We ran r2SCAN+D3(BJ) on Ag2SnSTe2 (Cmc21) (remark: doubtful: the gap is so narrow that the bands may be inverted) and found that its average electron effective mass is 0.07 m_e. When CaScCuSe3 (P21/m) is calculated with r2SCAN (remark: doubtful), the average electron effective mass is 0.53 m_e. We ran r2SCAN on NaCa3Bi2H (Immm) and found that its average electron effective mass is 0.58 m_e. When Rb3K2CuAs2 (R-3m) is calculated with HISS, the average electron effective mass is 0.21 m_e. We ran LDA on SrCaPd2O6 (Amm2) and found that its average electron effective mass is 1.08 m_e. When a nanosheet of WSTe (R3m) (N = 2 layers) is calculated with MGGAC (remark: doubtful), the average electron effective mass is 0.59 m_e. We ran rVV10 on a nanosheet of ordered WS1.5Te0.5 (C2/m) (1-layer-thick film) and found that its average electron effective mass is 0.46 m_e. When AgCd2AlS4 (Ama2) is calculated with HSE06, the average electron effective mass is 0.21 m_e. We ran PBEsol on BaMgSeSO8 (R3) and found that its average electron effective mass is 0.72 m_e. When ordered MgGe0.5Si0.5N2 (Pmn21) is calculated with PBEsol, the average electron effective mass is 0.29 m_e. We ran TASK on FeSeS (P213) and found that its average electron effective mass is 0.49 m_e. We ran PBEsol on ordered MgSe0.5Te0.5 (R-3m) and found that its average electron effective mass is 0.24 m_e. When TlCuBiCl6 (C2) is calculated with PBEsol (remark: doubtful: the gap is so narrow that the bands may be inverted), the average electron effective mass is 1.23 m_e. When ordered ZnS0.4Te0.6 (I-4m2) is calculated with r2SCAN+rVV10, the average electron effective mass is 0.14 m_e. When Nb2SbO7F (Cmmm) is calculated with PBEsol, the average electron effective mass is 0.32 m_e. We ran LDA on Ba2SrS3 (P-3m1) and found that its average electron effective mass is 0.43 m_e. We ran PBEsol on CsRhSeS (R3m) (remark: doubtful) and found that its average electron effective mass is 0.32 m_e. When K3Ag2AuAs2 (C2/m) is calculated with r2SCAN, the average electron effective mass is 0.26 m_e. We ran r2SCAN on ScGa11Ge6O30 (P1) and found that its average electron effective mass is 0.30 m_e. We ran HSE06 on TlO3Br (R3m) and found that its average electron effective mass is 2.08 m_e. We ran PBEsol on ordered BaSe0.25Te0.75 (Cmmm) (remark: doubtful) and found that its average electron effective mass is 0.36 m_e. We ran mBEEF on CdSnS2 (P63mc) and found that its average electron effective mass is 0.38 m_e. When MgAg2SiTe4 (I-42m) is calculated with HSE06, the average electron effective mass is 0.15 m_e. We ran r2SCAN on NaLiMgTe2 (Cm) and found that its average electron effective mass is 0.21 m_e. We ran PBEsol on ordered Na0.5Li0.5VSe0.25S1.75 (Cm) (remark: doubtful) and found that its average electron effective mass is 0.84 m_e. We ran PBEsol on BaLaNO (Pca21) and found that its average electron effective mass is 0.41 m_e. When Rb2K2AuBr2Cl (P2/m) is calculated with LDA, the average electron effective mass is 0.67 m_e. When SrBeAsH (P3m1) is calculated with PBEsol, the average electron effective mass is 0.71 m_e. When ordered MgZr0.5Ti0.5O3 (R3) is calculated with PBEsol+U, the average electron effective mass is 1.99 m_e. When ZnTa2O6 (Imm2) is calculated with r2SCAN (remark: doubtful), the average electron effective mass is 0.80 m_e. We ran HSE06 on ordered Pb2SnSTe1.5Se0.5 (Cm) (remark: doubtful) and found that its average electron effective mass is 0.15 m_e. When FrGaS2 (C2/c) is calculated with r2SCAN, the average electron effective mass is 0.29 m_e.